First-principles data

| compound | symmetry | system | functional | result |
|---|---|---|---|---|
| Ni6Zn2C | Fm-3m, cubic | neutral Zn vacancy, 36-atom simulation cell | DFT-PBEsol | DOS within ~0.4 eV of EF 0.851 states/eV per atom |
| Nb4Mo5 | P-3m1, trigonal | Ti dopant on a Nb site (next to 8 Mo and 6 Nb), 1 in every 16 substituted | DFT-PBEsol | DOS within ~0.4 eV of EF 0.591 states/eV per atom |
| TiMnAl2 | P4/mmm, tetragonal | neutral C interstitial, 32-atom simulation cell | DFT-PBEsol | DOS within ~0.4 eV of EF 0.714 states/eV per atom; degree of spin polarisation around EF -17.79 %; total spin magnetic moment of the cell 17.66 Bohr magnetons; largest local magnetic moment (spin contribution) 2.195 Bohr magnetons |
| ZrCuGe | Pnma, orthorhombic | - | DFT (LDA) | DOS within ~0.4 eV of EF 0.449 states/eV per atom |
| YNi2Zn3 | P6/mmm, hexagonal | Sr dopant on an Y site, 1 in every 6 substituted | DFT (LDA) | DOS within ~0.4 eV of EF 0.589 states/eV per atom |
| TiW3N4 | Imm2, orthorhombic | neutral N self-interstitial, 32-atom simulation cell | MS-PBEl | DOS within ~0.4 eV of EF 0.335 states/eV per atom |
| Fe9Pt2Ni | P4/mmm, tetragonal | neutral Fe-on-Ni antisite defect, 48-atom simulation cell | SOGGA | DOS within ~0.4 eV of EF 1.180 states/eV per atom; degree of spin polarisation around EF -27.75 %; total spin magnetic moment of the cell 100.4 Bohr magnetons; largest local magnetic moment (spin contribution) 2.663 Bohr magnetons |
| MgTiAuAg | F-43m, cubic | Ni dopant on an Ag site, 1 in every 8 substituted | DFT-r2SCAN | DOS within ~0.4 eV of EF 0.601 states/eV per atom |